DFT results

Q: What does PBE give for W7Nb [P-4m2, #115] (-0.8% uniaxial deformation along [100]) (remark: doubtful)?
A: The N(E) within ~0.2 eV of EF is 0.444 states/eV per atom.

Q: What does PBEsol give for Ni2CuSn [F-43m, #216] (at a pressure of 3 GPa)?
A: The N(E) within ~0.2 eV of EF is 0.534 states/eV per atom and the average Fermi velocity is 6.355 10⁵ m/s.

Q: What does r2SCAN give for vanadium nitride (VN) [P6_3mc, #186]?
A: The N(E) within ~0.2 eV of EF is 0.473 states/eV per atom and the average Fermi velocity is 2.308 10⁵ m/s.

Q: What does LDA give for a sheet of FeSe (+1% uniaxial strain along a shortest lattice vector) (remark: doubtful)?
A: The N(E) within ~0.2 eV of EF is 0.653 states/eV per atom, the elastic strain energy is 0.546 meV per atom and the uniaxial stress (tension positive) is 0.512 N/m.

Task: estimate the PBE+D3(BJ) result for NbWS2Se2 [P-6m2] (+3% uniaxial strain along [11-20]).
Answer: N(E) within ~0.2 eV of EF 0.467 states/eV per atom, elastic strain energy 8.121 meV per atom and σ_uniaxial (tensile > 0) 4.604 GPa

Q: What does PBE give for Co2PtNi2 [R-3m, #166] ((0001)-plane biaxial strain: +1.6%)?
A: The N(E) within ~0.2 eV of EF is 1.256 states/eV per atom, the spin polarisation in the vicinity of the Fermi level is -73.97 % and the largest local magnetic moment (spin contribution) is 1.841 μB.

Task: estimate the PBEsol result for FeCoNi2 [R3m].
Answer: N(E) within ~0.2 eV of EF 1.203 states/eV per atom, spin polarisation in the vicinity of the Fermi level -73.85 % and largest local magnetic moment (spin contribution) 2.751 μB

Task: estimate the TPSS result for ordered AlAs0.5Sb0.5 [P4/mmm, #123].
Answer: N(E) within ~0.2 eV of EF 0.520 states/eV per atom

Q: What does PBE give for HfVO4 [I-4m2]?
A: The N(E) within ~0.2 eV of EF is 0.563 states/eV per atom, the spin polarisation in the vicinity of the Fermi level is 99.51 % and the largest local magnetic moment (spin contribution) is 1.186 μB.

Task: estimate the PBE result for RuIr [Pm-3m, #221].
Answer: N(E) within ~0.2 eV of EF 1.776 states/eV per atom, average Fermi velocity 3.477 10⁵ m/s, spin polarisation in the vicinity of the Fermi level 4.76 % and largest local magnetic moment (spin contribution) 0.567 μB

Q: What does PBEsol give for Co6PtNi [P4/mmm, #123]?
A: The N(E) within ~0.2 eV of EF is 1.102 states/eV per atom, the spin polarisation in the vicinity of the Fermi level is -69.87 % and the largest local magnetic moment (spin contribution) is 1.753 μB.

Task: estimate the LDA result for WReSe4 [P-6m2, #187] (at a pressure of 3 GPa).
Answer: N(E) within ~0.2 eV of EF 0.503 states/eV per atom